First-principles data

We ran GGA-PBEsol on Co5Pt6Ni (space group Immm) and found that its net moment is 1.0 μB/atom.

When FePd3Cu (space group Cmcm) is calculated with r²SCAN+rVV10, the net moment is 0.8 μB/atom.

We ran r²SCAN on the (100) surface plane of FeB (space group Cmcm) (d_slab = 7.1 Å) and found that its net moment is 1.0 μB/atom.

We ran r²SCAN on FePt4Pd4 (space group I4/mmm) and found that its net moment is 0.7 μB/atom.

We ran GGA-PBEsol on Cu2AlFeS4 (space group I-4) and found that its net moment is 0.6 μB/atom.

When a (001) surface slab of Fe4Al3 (~10 Å thick ({100} of the parent cubic lattice)) is calculated with WC, the net moment is 1.1 μB/atom.

We ran r²SCAN+rVV10 on an atomically thin sheet of VSe5 (space group Cmcm) (1L) and found that its net moment is 0.2 μB/atom.

We ran GGA-PBEsol on the (10-11) surface of W6Fe7 (space group R-3m) (8.0 Å film) and found that its net moment is 0.5 μB/atom.